Formula, Symmetry, System, Theory, Remark, Result, measured
HfRh6Si4, P-6m2, "neutral Rh-on-Si antisite (9-fold site), 33-atom cell", r2SCAN meta-GGA, -, density of states within about 0.4 eV of the Fermi level 0.590 states/eV per atom, -
LiAl₃Cu₁₂, No. 229, -, DFT (PBEsol), -, density of states within about 0.4 eV of the Fermi level 0.300 states/eV per atom; energy of mixing from LiCu3 and AlCu3 in the Pm-3m structure -11.16 meV/atom, -
Cs2PtCl2Br2, Pmm2, -, r2SCAN meta-GGA, -, bulk modulus 11 GPa, -
Na₂HgSnSe₄, No. 82, "(100) surface plane, 13.5-Å-thick slab", HSE06 hybrid DFT, -, calculated smallest direct gap 2.265 eV, -
Cr₂Rh₃Pt₄, No. 12, "(001) surface plane, 15.3-Å-thick slab", DFT (PBEsol), not the ground state, net moment 0.30 μB per atom, -
Ti₁₀Ga₆C, No. 162, -, DFT (PBEsol), -, density of states within about 0.4 eV of the Fermi level 0.922 states/eV per atom, -
Cs₂GeBr₆, No. 225, "(111) surface plane, 12.3-Å-thick slab", HISS+SOC, -, electron affinity 4.50 eV, -
K₆MnTe₄, No. 186, "neutral Mn_Te center (7-fold site), cell size N_atoms = 44", SCAN0, -, largest spin moment on one atom 4.547 μB, -
SnF₃, No. 15, "O_F center (site 1 of 3), sublattice concentration 1/36", DFT (PBEsol), -, net spin moment of the cell 1 μB; largest spin moment on one atom 0.175 μB, -
InAl3As2Sb2, Cm, "Hg substituting for In, 1 in 4", HSE06 hybrid DFT, -, calculated widest gap near the Fermi level 0.947 eV; calculated gap between filled and empty levels 0.000 eV, -
Cd3ZnSe3Te, Cm, "(010) surface, 10.7 Å film", HSE06 hybrid DFT, -, electron affinity 3.87 eV, -
TaNiGa, I4mm, "(110) surface, 12.1 Å film", r2SCAN meta-GGA, -, density of states within about 0.2 eV of the Fermi level 0.579 states/eV per atom, -
Sc₂HfPt₉, No. 123, -, SCAN, -, density of states within about 0.4 eV of the Fermi level 0.465 states/eV per atom, -
beta-zinc diphosphide, -, -, SevenNet-l3i5 (machine-learned potential), -, energy of formation -0.27 eV per atom, "ZnP2 (tetragonal, P41212): formation enthalpy -101.7 kJ/mol (298 K)"
Sc₃As₂S, No. 71, "(010) surface plane, 8.0-Å-thick slab", DFT-LDA, doubtful: it includes the strain energy of another functional's geometry, surface energy 0.88 J/m², -
LuFe₄Ge₂, No. 136, "(100) surface plane, 7.0-Å-thick slab", CHGNet 0.3.0 (machine-learned potential), -, surface energy 1.15 J/m², -
MgScInS4, Imma, -, BLYP, -, calculated widest gap near the Fermi level 0.755 eV; calculated gap between filled and empty levels 0.755 eV, -
YBiO3, R-3, "(0001) surface, 19.7 Å film", DFT-LDA, doubtful: it includes the strain energy of another functional's geometry, surface energy 1.27 J/m², -
GaAl₂N₃, No. 12, "P_N center (site 1 of 4), sublattice concentration 1/18", HSE06 hybrid DFT, -, substitution energy 5.28 eV, -
Tl2HfSe3, P21/m, "sheet, 2 layers", r2SCAN+rVV10, -, ionization potential 4.07 eV, -
W9Tl2Si16, C2, middle pair, HSE06 hybrid DFT, doubtful: it includes the strain energy of another functional's geometry, interaction energy of the pair (negative for attraction) -0.487 eV, -
LiSnS₂, No. 166, -, r2SCAN meta-GGA, -, density of states within about 0.2 eV of the Fermi level 0.354 states/eV per atom; mean Fermi velocity 4.918 10⁵ m/s, -
calcium tungstate, No. 141, "Ta_W center, sublattice concentration 1/6", r2SCAN meta-GGA, -, net spin moment of the cell 1 μB; largest spin moment on one atom 0.219 μB, -
RbAlS₂, No. 5, "neutral V_Rb center, cell size N_atoms = 32", r2SCAN meta-GGA, doubtful, net spin moment of the cell 1 μB, -
RhPdZnAl, No. 99, -, HSE12s, -, calculated band gap 0.00 eV, -
SrCdAsI, No. 166, -, HSE12, -, calculated smallest direct gap 1.684 eV; hole mass (harmonic mean over directions) 0.340 m_e, -
Mg₂Cu₄Si₂S₂SbTe₅, No. 1, long dopant–dopant distance, HSE06 hybrid DFT, doubtful: it includes the strain energy of another functional's geometry, interaction energy of the pair (negative for attraction) -0.138 eV, -
RhSnTe, No. 14, "(100) surface plane, 11.8-Å-thick slab", PET-OMAD-S+D3(BJ) (machine-learned potential), -, surface energy 1.23 J/m², -
TiCo, No. 63, "(001) surface plane, 7.9-Å-thick slab", r2SCAN meta-GGA, -, work function 4.38 eV, -
Sc₃In₇, No. 2, "Hf_Sc center (next to 10 In and 2 Sc), sublattice concentration 1/9", r2SCAN meta-GGA, -, density of states within about 0.4 eV of the Fermi level 0.470 states/eV per atom, -
HfZrBi, No. 107, "neutral V_Zr center, cell size N_atoms = 27", OFR2, -, density of states within about 0.4 eV of the Fermi level 0.682 states/eV per atom, -
PtNi₂CuAl₄, No. 99, "(110) surface plane, 6.2-Å-thick slab", r2SCAN+rVV10, doubtful, density of states within about 0.2 eV of the Fermi level 0.456 states/eV per atom, -